First-principles data

DFT (PBE) predicts that the (11-20) face of ZnCdS2 (#156) (7.9 Å thick film) has an E_vac − E_VBM of 6.12 eV.
DFT (PBE) predicts that the (101) face of ThCr2Si2-type Co2BaAs2 (7.6 Å thick film) has a mean density of states in a window of roughly ±0.2 eV centred on EF of 0.571 states/eV per atom and a maximum local spin moment of 0.000 μ_B.
DFT (PBEsol) predicts that the (100) face of Si3C2Ge (#119) (6.5 Å thick film) has a mean density of states in a window of roughly ±0.2 eV centred on EF of 0.205 states/eV per atom.
PET-OMAD-S (machine-learned potential) predicts that the (110) face of TaP (#109) (7.1 Å thick film) has a surface energy σ of 2.57 J m⁻².
PET-OMat-S (machine-learned potential) gives a S_Sb center in CuAu-ordered Ga2SbAs (1/8 substitution) a substitution energy E_sub of -0.59 eV.
DFT (PBEsol) gives Ga3In2AlAs6 (#8) a mean atomic volume of 24.4 Å3/atom.
DFT (PBE) gives the (110) face of CoScTe (#216) (6.4 Å thick film) an EA of 3.52 eV.
HSE06 hybrid DFT gives TiHfO4 (#4) a calculated bandgap of 4.02 eV. As measured, TiHfO4 (orthorhombic, Pbcn) has an optical gap of 3.42 eV (film, annealed, indirect allowed transition, XPS Hf:Ti 0.38:0.62, optical absorption).